Simulation summary

At the SOGGA11 level, Y₂Ir₃Rh (R3̄m) shows a DOS within ~0.4 eV of EF of 0.724 states/eV per atom.
According to mBJ, ordered Zn₀.₂Cd₀.₈Se₀.₄S₀.₆ (C2) has a median optical excitation energy of 6.750 eV.
At the r²SCAN level, a neutral Ga vacancy (next to 1 In and 3 Te) in a sheet of In3Ga3STe5 (60-atom cell) shows a net magnetic moment of the simulation cell (spin only) of 1 μB and a largest local magnetic moment (spin contribution) of 0.255 μB.
At the MACE-MPA-0 (machine-learned potential) level, Rb₂RuI₆ (Fm3̄m) (remark: without LO-TO splitting) shows a highest optical phonon frequency at Γ of 143 cm^-1.
According to RS-DDH, La₃AgO₆ (P2/m) (remark: doubtful) has a computed max. energy gap near EF of 2.768 eV.
At the PBEsol level, a neutral Nb vacancy (site 4 of 5) in TaNb7P8 (Amm2) (32-atom cell, from the pure elements) shows an energy of formation of 4.8 eV.
At the r²SCAN level, an In-on-Al substitution (site 1 of 3) in TiAl₅ (C2/m) (1/30 substitution) shows a DOS within ~0.4 eV of EF of 0.590 states/eV per atom.
At the HSE06 level, YBi₃O₄Se₂ (Amm2) shows a mean separation ⟨d⟩ between yttrium and its 4 closest neighbors of 2.274 Å.
According to r²SCAN, a Ge-on-Si substitution (9-fold site) in Sc₂ZrNi₄Si₄ (Immm) (doped with 25% germanium) has a DOS within ~0.4 eV of EF of 0.476 states/eV per atom.
At the PET-OMAD-S (machine-learned potential) level, Ca₅Ag (P4/mmm) (remark: without LO-TO splitting) shows a highest optical phonon frequency at Γ of 169 cm^-1.
According to MACE-MPA-0+D3(BJ) (machine-learned potential), AgZnAsO₄ (I4̄) has a formation energy of -1.2 eV atom⁻¹.
At the r²SCAN+D3(BJ) level, ordered Hf₀.₄Zr₀.₆S₁.₄Se₀.₆ (Cm) (remark: doubtful) shows an average electron effective mass of 0.63 m_e.